Relaxed structures from a DFT study of interstitial H in amorphous In-Y oxide (In:Y = 5:1)

They can include metastable forms and reference structures, such as a clean host or a free molecule. Learned potentials proposed many of the starting structures, and made any amorphous part.

A periodic cell (HIn50O90Y10, charge +1), relaxed in r2SCAN:
151
Lattice="12.6047 0 0 0 12.6047 0 0 0 12.6047" pbc="T T T"
In 1.778 7.946 0.112
O 3.946 8.287 0.129
In 10.659 8.726 0.146
O 8.896 1.862 0.32
In 10.574 3.263 0.343
In 2.123 4.267 0.306
In 8.063 5.957 0.567
O 7.33 4.032 0.92
O 4.244 4.731 0.85
O 1.054 0.418 1.02
O 7.254 12.031 0.954
In 4.963 6.787 1.146
O 8.947 7.889 1.062
In 7.566 9.743 1.073
O 1.649 6.118 1.153
O 4.274 1.388 1.296
O 10.028 5.112 1.293
In 12.12 5.918 1.318
In 3.55 10.108 1.338
O 11.794 10.085 1.27
In 5.567 3.107 1.564
O 5.623 9.874 2.083
O 9.895 12.463 2.076
O 6.778 6.765 2.176
O 1.89 8.955 2.206
In 11.963 0.625 2.271
O 10.892 2.466 2.297
O 2.038 3.333 2.28
Y 5.553 12.418 2.415
In 2.561 1.12 2.528
In 8.678 1.534 2.519
O 11.572 7.535 2.667
O 3.465 11.629 2.766
O 6.596 1.667 2.908
O 4.229 6.711 3.1
In 12.536 9.561 3.145
O 8.222 9.76 3.096
In 3.249 4.757 3.23
In 9.465 7.964 3.16
O 11.992 4.914 3.288
In 9.905 4.538 3.442
O 5.294 4.118 3.496
O 11.936 11.589 3.667
O 0.846 1.229 3.764
In 2.717 8.021 3.848
In 9.78 11.179 3.79
O 8.563 3.047 3.922
In 6.125 6.157 4.144
O 8.828 6.269 4.071
In 6.245 9.498 4.064
O 1.868 6.156 4.173
O 3.864 1.035 4.346
Y 0.403 3.303 4.425
O 10.587 9.34 4.352
In 12.396 6.622 4.532
O 6.04 11.558 4.52
O 9.034 0.301 4.628
In 6.498 2.973 4.84
O 0.777 8.562 4.824
O 4.071 9.259 4.833
O 2.545 3.695 5.031
Y 3.772 11.541 5.114
O 6.548 7.951 5.402
In 0.195 12.527 5.414
O 1.751 11.137 5.545
O 11.673 1.813 5.694
O 10.137 4.249 5.654
O 6.932 4.968 5.689
In 9.544 2.18 5.755
O 4.428 6.178 5.859
In 7.454 12.255 5.915
O 11.011 7.027 6.036
In 3.361 2.076 6.055
O 0.389 5.002 6.076
O 8.426 10.357 6.12
In 2.41 5.534 6.181
In 8.848 5.828 6.202
O 7.46 1.786 6.287
Y 10.421 9.229 6.579
O 5.097 3.006 6.695
In 4.402 8.113 6.68
In 1.103 9.525 6.741
O 11.791 11.103 6.652
O 1.485 1.427 6.862
O 2.355 7.771 7.186
O 4.014 12.565 7.243
In 7.346 8.955 7.255
O 5.456 9.821 7.261
O 8.916 7.627 7.386
In 11.758 5.777 7.532
Y 5.545 5.106 7.563
In 12.129 2.103 7.788
O 9.886 1.612 7.875
O 3.15 4.906 8.013
O 6.942 12.315 7.986
O 12.108 8.87 8.06
O 11.184 3.904 8.242
O 8.142 5.092 8.201
O 1.642 10.814 8.409
In 2.183 0.274 8.506
Y 5.784 1.887 8.583
In 5.093 11.355 8.6
O 4.795 7.149 8.729
O 9.765 10.855 8.814
In 11.911 11.081 8.804
In 8.787 0.2 8.897
In 9.285 3.479 8.994
O 12.516 0.477 9.077
O 3.562 1.801 9.226
O 0.63 6.008 9.173
In 2.672 6.695 9.169
O 5.472 3.958 9.404
O 10.757 6.17 9.43
O 7.383 8.489 9.412
O 0.682 2.99 9.515
In 2.663 3.602 9.569
In 8.734 6.693 9.588
O 7.809 2.162 9.711
Y 12.146 7.897 10.037
O 4.251 10.143 10.103
O 5.407 0.207 10.178
In 12.002 4.552 10.27
In 8.721 9.904 10.45
In 2.135 10.238 10.355
O 1.878 8.113 10.505
Y 5.424 8.301 10.617
O 9.947 8.252 10.74
O 12.428 10.208 10.693
O 2.055 12.5 10.721
O 10.531 3.094 10.833
O 8.354 12.099 10.79
O 3.054 5.237 10.876
Y 0.43 1.426 11.117
O 8.386 5.165 11.158
In 5.08 4.71 11.31
Y 3.847 1.101 11.622
In 7.683 3.079 11.639
O 2.292 2.623 11.682
O 6.785 9.747 11.686
H 4.245 10.996 11.663
In 6.455 11.841 11.654
O 5.586 2.688 11.89
O 6.016 6.509 11.877
O 11.457 0.27 12.156
O 12.258 7.429 12.326
O 12.479 4.258 12.416
O 1.978 10.127 12.463
O 9.334 10.331 12.517
O 4.426 11.558 12.463
In 0.242 11.277 12.558
In 9.467 12.416 12.602

A periodic cell (HIn50O90Y10, charge +1), relaxed in HSE06:
151
Lattice="12.6047 0 0 0 12.6047 0 0 0 12.6047" pbc="T T T"
In 1.77 7.951 0.12
In 10.638 8.717 0.145
O 3.918 8.297 0.18
O 8.909 1.864 0.296
In 10.574 3.281 0.347
In 2.114 4.25 0.311
In 8.073 5.951 0.623
O 7.348 4.016 0.917
O 4.228 4.716 0.859
O 7.238 12.03 0.948
O 1.036 0.386 1.026
O 1.63 6.107 1.123
In 4.938 6.769 1.133
O 8.946 7.897 1.09
In 7.571 9.769 1.075
O 4.284 1.392 1.299
O 10.038 5.114 1.319
In 12.12 5.922 1.326
In 3.548 10.12 1.33
O 11.78 10.056 1.277
In 5.577 3.115 1.548
O 5.632 9.893 2.087
O 9.894 12.477 2.059
O 6.751 6.727 2.162
O 1.89 8.968 2.221
In 11.967 0.63 2.273
O 10.907 2.451 2.26
O 2.046 3.335 2.291
Y 5.561 12.43 2.417
In 2.56 1.117 2.518
In 8.684 1.555 2.471
O 11.58 7.519 2.694
O 3.478 11.637 2.753
O 6.614 1.674 2.889
O 4.22 6.704 3.098
In 12.534 9.547 3.147
O 8.226 9.768 3.093
In 3.257 4.753 3.232
In 9.475 7.974 3.172
O 12.001 4.902 3.309
O 5.302 4.11 3.495
In 9.924 4.549 3.466
O 11.938 11.585 3.649
O 0.843 1.229 3.759
In 2.72 8.027 3.849
In 9.789 11.182 3.755
O 8.603 3.036 3.893
In 6.099 6.17 4.142
O 8.863 6.276 4.075
In 6.237 9.52 4.058
O 1.878 6.166 4.18
O 10.582 9.352 4.347
O 3.828 1.03 4.352
Y 0.434 3.303 4.432
In 12.41 6.62 4.543
O 6.03 11.564 4.535
O 9.06 0.271 4.64
In 6.537 2.99 4.82
O 0.781 8.571 4.826
O 4.054 9.264 4.856
O 2.56 3.712 5.034
Y 3.752 11.549 5.101
O 6.542 7.966 5.358
In 0.18 12.513 5.4
O 1.744 11.157 5.563
O 11.695 1.805 5.71
In 9.564 2.155 5.734
O 10.101 4.236 5.673
O 6.918 4.984 5.678
O 4.418 6.2 5.878
In 7.47 12.253 5.907
In 3.371 2.091 6.049
O 0.399 5 6.076
O 11.053 7.026 6.055
O 7.488 1.787 6.229
In 2.407 5.545 6.183
In 8.833 5.822 6.202
O 8.427 10.358 6.158
Y 10.425 9.22 6.571
O 5.108 2.985 6.705
In 4.374 8.123 6.704
In 1.095 9.533 6.746
O 11.8 11.094 6.653
O 1.517 1.467 6.894
O 2.341 7.775 7.198
In 7.352 8.932 7.235
O 8.913 7.621 7.336
O 5.474 9.772 7.321
O 4.002 12.527 7.251
In 11.767 5.762 7.538
Y 5.51 5.091 7.551
In 12.141 2.087 7.8
O 9.882 1.597 7.872
O 3.124 4.893 8.012
O 6.937 12.343 7.968
O 12.097 8.886 8.069
O 11.205 3.887 8.244
O 8.171 5.096 8.208
O 1.647 10.801 8.417
In 2.2 0.254 8.49
Y 5.774 1.905 8.619
In 5.106 11.357 8.595
O 4.764 7.136 8.737
O 9.777 10.885 8.848
In 11.915 11.076 8.805
In 8.77 0.2 8.9
In 9.283 3.459 8.929
O 12.541 0.463 9.066
O 3.563 1.81 9.243
O 0.618 6 9.184
In 2.659 6.679 9.182
O 5.486 3.974 9.387
O 10.758 6.178 9.422
O 7.417 8.464 9.409
O 0.646 2.975 9.576
In 2.618 3.584 9.557
In 8.742 6.681 9.612
O 7.807 2.183 9.702
Y 12.149 7.9 10.039
O 4.261 10.146 10.098
O 5.424 0.201 10.179
In 11.969 4.55 10.278
In 8.734 9.902 10.45
In 2.146 10.229 10.358
O 1.878 8.104 10.514
Y 5.447 8.306 10.586
O 9.966 8.266 10.744
O 12.449 10.208 10.686
O 2.103 12.493 10.698
O 10.391 3.229 10.846
O 8.349 12.102 10.792
O 3.029 5.186 10.863
Y 0.492 1.362 11.122
O 8.307 5.267 11.211
In 5.057 4.708 11.284
Y 3.875 1.111 11.616
In 7.717 3.125 11.618
H 4.246 11.007 11.644
O 2.292 2.591 11.717
O 6.802 9.744 11.68
In 6.46 11.827 11.652
O 5.897 6.522 11.842
O 5.606 2.715 11.872
O 11.471 0.243 12.111
O 12.249 7.442 12.34
O 12.455 4.26 12.412
O 4.429 11.559 12.445
O 1.968 10.128 12.463
O 9.333 10.339 12.515
In 0.219 11.242 12.57
In 9.485 12.424 12.581

A periodic cell (HIn50O90Y10, charge -1), relaxed in r2SCAN:
151
Lattice="12.6047 0 0 0 12.6047 0 0 0 12.6047" pbc="T T T"
In 1.785 7.941 0.095
O 3.949 8.259 0.071
In 10.648 8.725 0.067
O 4.556 11.752 0.152
O 8.9 1.85 0.321
In 10.547 3.27 0.312
In 2.105 4.227 0.375
In 8.053 5.903 0.591
O 7.283 4.001 0.937
O 4.215 4.728 0.893
O 7.316 11.95 0.9
O 1.051 0.365 1.044
O 8.985 7.84 1.046
O 1.642 6.122 1.15
In 4.984 6.814 1.147
In 7.62 9.71 1.072
In 3.593 10.162 1.232
O 10.024 5.099 1.318
In 12.117 5.928 1.327
O 11.779 10.05 1.251
O 4.183 1.507 1.386
In 5.544 3.108 1.616
O 5.636 9.778 2.019
O 1.874 8.965 2.146
O 9.886 12.419 2.074
In 11.932 0.59 2.246
O 6.795 6.747 2.204
O 10.896 2.448 2.266
Y 5.521 12.403 2.26
O 1.965 3.361 2.367
In 8.691 1.513 2.535
In 2.551 1.018 2.599
O 11.585 7.521 2.697
O 3.474 11.581 2.805
O 6.602 1.636 2.876
O 4.226 6.69 3.084
In 12.528 9.55 3.126
O 8.245 9.732 3.088
In 9.48 7.958 3.152
In 3.258 4.75 3.256
O 11.991 4.923 3.304
O 5.303 4.126 3.54
In 9.912 4.551 3.46
O 11.936 11.566 3.675
O 0.819 1.209 3.762
In 2.687 8.007 3.763
In 9.769 11.161 3.836
O 8.563 3.072 3.896
In 6.21 9.503 3.992
O 8.851 6.284 4.099
O 1.864 6.146 4.18
In 6.124 6.175 4.165
O 3.832 0.985 4.413
Y 0.452 3.309 4.383
O 10.592 9.315 4.384
O 6.09 11.579 4.399
O 9.09 0.36 4.59
In 12.378 6.625 4.574
O 4.051 9.21 4.715
In 6.531 3.016 4.849
O 0.772 8.556 4.813
O 2.57 3.685 5.08
Y 3.884 11.486 5.197
O 6.551 7.989 5.355
In 0.239 12.511 5.411
O 1.817 11.14 5.564
O 11.716 1.826 5.699
O 10.149 4.274 5.657
O 6.951 5.011 5.723
In 9.593 2.214 5.762
O 4.449 6.17 5.847
In 7.447 12.347 5.814
O 8.482 10.477 6.019
In 3.39 2.046 6.104
O 0.398 5.029 6.071
O 10.964 7.014 6.106
O 7.519 1.848 6.238
In 2.427 5.543 6.191
In 8.865 5.88 6.246
In 4.402 8.136 6.608
Y 10.397 9.248 6.626
O 11.839 11.086 6.646
O 5.122 3.005 6.732
In 1.108 9.537 6.729
O 1.51 1.385 6.898
O 5.309 10.016 6.867
In 7.282 9.143 7.125
O 2.363 7.771 7.162
O 4.089 0.008 7.31
O 8.779 7.74 7.423
Y 5.559 5.104 7.587
In 11.764 5.739 7.555
In 12.183 2.077 7.789
O 9.913 1.571 7.875
O 6.956 12.438 7.877
O 3.18 4.918 8.027
O 12.115 8.847 8.04
O 8.301 4.992 8.19
O 11.232 3.867 8.258
O 1.614 10.808 8.432
In 2.269 0.243 8.536
Y 5.757 1.827 8.623
O 4.829 7.189 8.638
In 5.301 11.22 8.591
O 9.826 10.874 8.772
In 11.955 11.086 8.817
In 8.768 0.16 8.885
O 12.522 0.48 9.106
In 9.362 3.37 9.051
O 0.659 6.011 9.15
O 6.926 9.694 9.126
In 2.701 6.724 9.153
O 3.581 1.808 9.285
O 5.51 3.972 9.442
O 0.751 2.99 9.5
O 10.804 6.116 9.505
In 2.714 3.612 9.611
O 7.827 2.115 9.731
In 8.779 6.481 9.713
H 7.269 7.303 9.827
O 4.24 10.012 9.945
Y 12.163 7.906 10.018
O 5.386 0.123 10.165
In 12.083 4.529 10.285
In 8.676 9.917 10.355
In 2.229 10.25 10.368
O 1.866 8.114 10.489
Y 5.465 8.303 10.562
O 9.916 8.27 10.649
O 12.412 10.174 10.7
O 2.043 12.487 10.736
O 10.757 2.914 10.828
O 8.264 12.061 10.775
O 3.084 5.271 10.875
Y 0.38 1.438 11.114
O 8.582 4.902 11.26
In 5.073 4.682 11.364
In 6.318 11.618 11.638
Y 3.838 1.013 11.69
O 2.275 2.614 11.72
In 7.618 2.977 11.672
O 6.82 9.558 11.746
O 5.538 2.644 11.911
O 6.074 6.436 11.938
O 11.432 0.235 12.181
O 12.245 7.415 12.308
O 12.474 4.289 12.442
O 1.976 10.124 12.441
O 9.343 10.304 12.444
In 0.227 11.256 12.54
In 9.399 12.384 12.586

A periodic cell (HIn50O90Y10, charge -1), relaxed in HSE06:
151
Lattice="12.6047 0 0 0 12.6047 0 0 0 12.6047" pbc="T T T"
In 1.775 7.95 0.106
O 3.927 8.266 0.125
In 10.624 8.714 0.069
O 4.567 11.764 0.15
O 8.908 1.856 0.31
In 10.556 3.276 0.318
In 2.095 4.212 0.389
In 8.051 5.889 0.643
O 7.265 3.991 0.938
O 4.204 4.715 0.889
O 7.32 11.955 0.89
O 1.037 0.322 1.062
O 1.624 6.116 1.121
In 4.962 6.786 1.134
O 8.976 7.842 1.068
In 7.623 9.732 1.069
In 3.597 10.17 1.222
O 10.029 5.089 1.34
In 12.115 5.93 1.334
O 11.768 10.024 1.252
O 4.179 1.505 1.398
In 5.534 3.107 1.614
O 5.649 9.811 2.022
O 9.889 12.427 2.058
O 10.915 2.429 2.235
O 6.765 6.71 2.196
O 1.863 8.971 2.155
Y 5.529 12.402 2.249
In 11.936 0.588 2.25
O 1.97 3.38 2.385
In 8.695 1.517 2.508
In 2.55 0.986 2.6
O 11.583 7.506 2.717
O 3.487 11.579 2.795
O 6.611 1.633 2.855
O 4.213 6.682 3.079
In 12.519 9.537 3.125
O 8.248 9.74 3.081
In 9.481 7.967 3.161
In 3.261 4.753 3.272
O 11.995 4.915 3.321
O 5.304 4.119 3.546
In 9.924 4.563 3.479
O 11.935 11.56 3.664
O 0.818 1.207 3.758
In 2.683 8.015 3.76
In 9.772 11.164 3.811
O 8.589 3.067 3.864
In 6.2 9.527 3.986
O 8.877 6.292 4.104
O 1.869 6.161 4.189
In 6.095 6.19 4.169
O 3.786 0.969 4.43
Y 0.481 3.308 4.376
O 10.582 9.326 4.378
O 6.079 11.588 4.414
O 9.102 0.348 4.579
In 12.384 6.623 4.583
O 4.032 9.214 4.726
In 6.572 3.041 4.83
O 0.764 8.563 4.814
O 2.579 3.7 5.089
Y 3.873 11.488 5.2
O 6.532 8.004 5.312
In 0.232 12.498 5.398
O 1.813 11.151 5.581
O 11.736 1.816 5.709
In 9.613 2.197 5.744
O 10.113 4.261 5.663
O 6.938 5.028 5.723
In 7.457 12.354 5.806
O 4.432 6.185 5.856
O 8.483 10.493 6.034
In 3.397 2.059 6.102
O 0.401 5.029 6.069
O 10.993 7.003 6.123
O 7.542 1.85 6.185
In 2.414 5.556 6.195
In 8.859 5.881 6.25
In 4.382 8.142 6.618
Y 10.401 9.24 6.614
O 11.85 11.081 6.646
O 5.128 2.983 6.746
In 1.099 9.542 6.733
O 1.54 1.412 6.93
O 5.316 9.99 6.884
In 7.283 9.15 7.104
O 2.356 7.776 7.17
O 8.773 7.758 7.334
O 4.082 12.576 7.326
Y 5.512 5.089 7.573
In 11.774 5.728 7.565
In 12.202 2.067 7.791
O 9.906 1.558 7.866
O 6.954 12.464 7.865
O 3.158 4.911 8.023
O 12.104 8.86 8.048
O 8.361 4.999 8.21
O 11.259 3.852 8.251
O 1.616 10.802 8.441
In 2.288 0.228 8.53
O 4.807 7.181 8.645
In 5.312 11.221 8.589
Y 5.752 1.84 8.659
O 9.837 10.896 8.794
In 11.96 11.083 8.815
In 8.758 0.156 8.882
In 9.38 3.344 9.011
O 12.53 0.474 9.096
O 6.947 9.701 9.113
O 0.653 6.012 9.154
In 2.693 6.715 9.163
O 3.586 1.815 9.304
O 5.523 3.986 9.428
O 0.737 2.984 9.538
O 10.814 6.111 9.522
In 2.691 3.599 9.602
O 7.832 2.138 9.737
In 8.79 6.441 9.774
H 7.323 7.347 9.775
O 4.248 10.007 9.939
Y 12.165 7.909 10.024
O 5.398 0.118 10.168
In 12.075 4.525 10.294
In 8.685 9.921 10.351
In 2.237 10.24 10.367
O 1.867 8.104 10.5
Y 5.492 8.311 10.537
O 9.921 8.278 10.655
O 12.43 10.175 10.691
O 2.071 12.488 10.718
O 10.695 2.979 10.828
O 8.27 12.065 10.773
O 3.075 5.236 10.855
Y 0.415 1.394 11.104
In 5.061 4.68 11.344
O 8.535 4.96 11.329
In 6.327 11.621 11.638
Y 3.85 1.02 11.688
In 7.628 2.996 11.675
O 6.822 9.568 11.745
O 2.265 2.59 11.752
O 5.544 2.657 11.893
O 6.008 6.449 11.905
O 11.444 0.214 12.146
O 12.233 7.429 12.32
O 12.461 4.298 12.446
O 1.974 10.129 12.438
O 9.341 10.308 12.441
In 0.209 11.226 12.547
In 9.411 12.39 12.572

A periodic cell (HIn50O90Y10, charge +1), relaxed in r2SCAN:
151
Lattice="12.6047 0 0 0 12.6047 0 0 0 12.6047" pbc="T T T"
In 1.816 7.807 0.141
O 3.905 8.299 0.12
In 10.666 8.659 0.143
O 4.506 11.766 0.167
O 8.873 1.867 0.319
In 10.553 3.242 0.343
In 2.122 4.196 0.35
In 8.075 5.967 0.578
O 0.947 0.454 0.943
O 7.357 4.046 0.911
O 4.229 4.744 0.873
O 7.294 11.959 0.908
In 4.986 6.805 1.142
O 8.973 7.875 1.09
In 7.625 9.739 1.089
O 1.64 6.035 1.207
O 11.838 10.006 1.239
O 10.041 5.104 1.296
In 12.114 5.869 1.336
In 3.677 10.102 1.341
O 4.218 1.543 1.352
In 5.599 3.154 1.581
O 9.914 12.448 2.041
O 1.914 8.942 2.079
O 5.67 9.787 2.089
O 6.793 6.751 2.179
In 11.941 0.645 2.293
O 10.859 2.471 2.309
O 1.986 3.336 2.335
Y 5.516 12.442 2.276
In 8.677 1.511 2.527
In 2.553 1.128 2.553
O 11.598 7.522 2.664
O 3.445 11.621 2.791
O 6.598 1.66 2.865
O 4.234 6.719 3.081
In 12.553 9.558 3.13
O 8.262 9.745 3.111
In 3.254 4.76 3.225
In 9.496 7.952 3.185
O 11.996 4.902 3.313
In 9.913 4.514 3.449
O 5.306 4.137 3.513
O 11.952 11.577 3.648
O 0.832 1.222 3.756
In 2.728 8.037 3.789
In 9.796 11.171 3.777
O 8.558 3.038 3.927
In 6.13 6.163 4.148
O 8.854 6.254 4.075
In 6.272 9.515 4.076
O 1.888 6.172 4.175
O 3.839 1.054 4.359
Y 0.432 3.306 4.443
O 10.624 9.337 4.354
In 12.421 6.625 4.532
O 6.059 11.575 4.462
O 9.053 0.299 4.603
In 6.506 2.975 4.843
O 0.824 8.58 4.784
O 4.073 9.254 4.804
O 2.569 3.709 5.043
Y 3.803 11.555 5.085
O 6.574 7.948 5.387
In 0.211 12.523 5.411
O 1.775 11.151 5.539
O 11.68 1.803 5.697
O 10.143 4.239 5.669
O 6.941 4.973 5.693
In 9.556 2.166 5.756
O 4.444 6.189 5.854
In 7.459 12.256 5.882
O 11.055 7.042 6.041
In 3.375 2.085 6.078
O 0.414 5.009 6.081
O 8.454 10.362 6.113
In 2.433 5.545 6.182
In 8.853 5.82 6.202
O 7.48 1.782 6.271
Y 10.442 9.231 6.581
O 11.815 11.098 6.646
O 5.121 3.01 6.697
In 4.408 8.126 6.661
In 1.126 9.541 6.723
O 1.484 1.445 6.859
O 2.366 7.793 7.207
In 7.364 8.953 7.234
O 5.483 9.841 7.176
O 4.03 12.594 7.221
O 8.936 7.621 7.375
In 11.774 5.767 7.531
Y 5.555 5.102 7.566
In 12.137 2.086 7.798
O 9.895 1.579 7.889
O 6.953 12.318 7.949
O 3.152 4.914 8.021
O 12.137 8.886 8.067
O 11.201 3.892 8.241
O 8.155 5.085 8.199
O 1.667 10.829 8.393
In 2.216 0.293 8.5
In 5.114 11.355 8.548
Y 5.78 1.879 8.592
O 4.808 7.138 8.702
In 11.941 11.089 8.802
In 8.763 0.182 8.933
O 9.808 10.872 8.851
In 9.284 3.452 8.95
O 12.571 0.471 9.085
O 3.565 1.84 9.187
O 0.65 6.026 9.195
In 2.687 6.707 9.179
O 5.492 3.963 9.411
O 10.776 6.176 9.414
O 7.401 8.501 9.386
O 0.668 2.99 9.559
In 2.648 3.616 9.583
In 8.748 6.688 9.579
O 7.813 2.149 9.708
Y 12.167 7.898 10.031
O 4.301 10.072 9.985
O 5.382 0.177 10.148
In 11.983 4.551 10.281
In 2.223 10.242 10.308
In 8.731 9.891 10.456
O 1.915 8.147 10.586
Y 5.441 8.273 10.581
O 9.979 8.24 10.732
O 12.519 10.195 10.69
O 2.127 12.512 10.715
O 10.432 3.181 10.835
O 8.197 12.008 10.774
O 3.047 5.261 10.882
Y 0.475 1.407 11.143
O 8.352 5.235 11.167
In 5.064 4.705 11.314
In 7.701 3.107 11.618
In 6.258 11.629 11.646
Y 3.933 1.107 11.663
O 2.335 2.615 11.68
O 6.811 9.605 11.736
O 5.611 2.706 11.896
O 5.973 6.505 11.877
O 11.34 0.275 11.995
O 12.3 7.386 12.327
H 2.513 11.424 12.338
O 12.475 4.2 12.42
O 9.399 10.312 12.495
O 2.087 10.553 12.478
In 0.042 11.303 12.51
In 9.342 12.415 12.568

A periodic cell (HIn50O90Y10, charge +1), relaxed in HSE06:
151
Lattice="12.6047 0 0 0 12.6047 0 0 0 12.6047" pbc="T T T"
In 10.65 8.654 0.139
In 1.803 7.812 0.158
O 3.873 8.31 0.171
O 4.53 11.783 0.167
O 8.885 1.871 0.301
In 10.553 3.255 0.347
In 2.115 4.18 0.356
In 8.09 5.958 0.628
O 0.93 0.426 0.942
O 7.361 4.037 0.903
O 4.214 4.731 0.883
O 7.303 11.96 0.897
In 4.96 6.787 1.127
O 8.977 7.878 1.11
In 7.628 9.757 1.084
O 1.622 6.023 1.181
O 11.826 9.985 1.241
O 10.048 5.101 1.322
In 12.111 5.871 1.346
In 3.674 10.126 1.327
O 4.226 1.546 1.361
In 5.603 3.159 1.57
O 9.915 12.459 2.028
O 1.907 8.955 2.094
O 5.675 9.816 2.084
O 6.765 6.72 2.161
In 11.945 0.647 2.289
O 10.871 2.457 2.28
O 1.999 3.34 2.347
Y 5.529 12.447 2.26
In 8.686 1.526 2.493
In 2.56 1.133 2.558
O 11.604 7.506 2.689
O 6.615 1.662 2.842
O 3.461 11.635 2.782
O 4.225 6.715 3.076
In 12.548 9.547 3.129
O 8.264 9.751 3.102
In 3.262 4.76 3.23
In 9.502 7.961 3.193
O 12.005 4.89 3.332
O 5.314 4.131 3.514
In 9.932 4.521 3.472
O 11.953 11.573 3.632
O 0.829 1.222 3.749
In 9.802 11.173 3.745
In 2.729 8.047 3.789
O 8.59 3.031 3.903
In 6.103 6.176 4.144
O 8.89 6.261 4.081
In 6.26 9.535 4.061
O 1.897 6.185 4.183
O 10.617 9.348 4.347
O 3.801 1.055 4.376
Y 0.462 3.304 4.449
In 12.435 6.623 4.541
O 6.051 11.578 4.481
O 9.075 0.276 4.606
In 6.54 2.992 4.827
O 0.827 8.592 4.784
O 4.058 9.26 4.822
O 2.584 3.725 5.046
Y 3.786 11.567 5.072
O 6.571 7.963 5.338
In 0.198 12.509 5.395
O 1.771 11.17 5.556
O 11.7 1.793 5.713
In 9.575 2.145 5.739
O 10.112 4.227 5.686
O 6.925 4.989 5.684
O 4.432 6.209 5.87
In 7.474 12.254 5.874
In 3.381 2.101 6.082
O 0.422 5.002 6.081
O 11.105 7.046 6.062
O 8.462 10.366 6.147
O 7.506 1.781 6.216
In 2.428 5.555 6.184
In 8.836 5.809 6.202
Y 10.453 9.221 6.571
O 11.828 11.088 6.647
O 5.131 2.989 6.708
In 4.381 8.135 6.681
In 1.119 9.55 6.728
O 1.512 1.483 6.895
O 2.354 7.798 7.219
In 7.375 8.931 7.205
O 5.502 9.79 7.234
O 4.017 12.558 7.233
O 8.936 7.615 7.319
In 11.784 5.751 7.537
Y 5.518 5.088 7.555
In 12.148 2.072 7.81
O 9.89 1.571 7.888
O 6.948 12.343 7.933
O 3.126 4.898 8.02
O 12.129 8.903 8.078
O 11.22 3.877 8.249
O 8.187 5.09 8.207
O 1.673 10.819 8.403
In 2.23 0.276 8.493
In 5.127 11.355 8.545
Y 5.767 1.893 8.63
O 4.779 7.122 8.707
In 11.947 11.083 8.804
In 8.749 0.183 8.931
In 9.285 3.437 8.908
O 9.821 10.903 8.88
O 12.595 0.458 9.075
O 3.561 1.841 9.212
O 0.639 6.02 9.202
In 2.676 6.687 9.192
O 5.504 3.975 9.395
O 10.781 6.18 9.411
O 7.442 8.475 9.377
O 0.636 2.977 9.613
In 2.606 3.595 9.573
In 8.761 6.677 9.6
O 7.812 2.166 9.703
Y 12.173 7.899 10.033
O 4.309 10.068 9.977
O 5.393 0.17 10.151
In 11.956 4.546 10.29
In 2.235 10.221 10.305
Y 5.473 8.277 10.54
In 8.745 9.893 10.452
O 1.915 8.132 10.598
O 9.999 8.254 10.731
O 12.539 10.194 10.686
O 2.162 12.5 10.713
O 8.201 12.009 10.771
O 10.326 3.286 10.85
O 3.024 5.209 10.867
Y 0.517 1.354 11.15
O 8.288 5.316 11.21
In 5.042 4.699 11.289
In 7.723 3.142 11.604
In 6.269 11.628 11.644
Y 3.95 1.112 11.665
O 2.328 2.585 11.714
O 6.821 9.611 11.725
O 5.856 6.518 11.837
O 5.621 2.727 11.878
O 11.35 0.25 11.968
O 12.292 7.399 12.341
H 2.467 11.447 12.296
O 12.449 4.208 12.42
O 9.397 10.314 12.49
O 2.084 10.567 12.47
In 0.025 11.275 12.515
In 9.351 12.419 12.554
